Co3 Mo1 Rh3 Ti1 (P4mm), neutral Mo vacancy, periodic cell with 32 atoms / GGA-PBEsol / mean outward shift of the defect site's first shell of neighbours: -0.038 Å / largest shift of a host atom: 0.057 Å
ordered In0.6Ga0.4P0.6As0.4 (Imm2), neutral In vacancy (site 2 of 3), periodic cell with 30 atoms / DFT-LDA / mean outward shift of the defect site's first shell of neighbours: -0.393 Å / largest shift of a host atom: 0.445 Å
ordered W0.5Mo0.5Se1.5Te0.5 (P3m1), neutral W vacancy, periodic cell with 24 atoms / PBE+D3(BJ) / mean outward shift of the defect site's first shell of neighbours: -0.015 Å / largest shift of a host atom: 0.060 Å
Cu2ZnSnS4 (I-4), neutral S-on-Sn antisite, 32-atom cell / GGA-PBEsol / mean outward shift of the defect site's first shell of neighbours: -0.014 Å / largest shift of a host atom: 0.217 Å